First-principles data

- pristine W(110) compared to a-SiO2 with a surface OH density of 4.1 per nm², initial uptake of (cyclopentadienyl)tris(dimethylamido)hafnium after the inhibitor butanal (100 Pa; a full layer wherever it stays), precursor at 10 Pa: transition-state theory on r2SCAN+rVV10 (no better than guessing on published processes) (remark: this method missed its lab check on sticking probabilities; first steps on ideal surfaces, not a film's selectivity; one patch of a glass that a learned potential made; the slab has a lower form; this approach missed its lab check on selectivity; uptake on W(110) may be too low) log10 of the uptake rate ratio of W(110) to SiO2 at 150 °C -25.2, log10 of the uptake rate ratio of W(110) to SiO2 at 250 °C -22.5, log10 of the uptake rate ratio of W(110) to SiO2 at 350 °C -20.6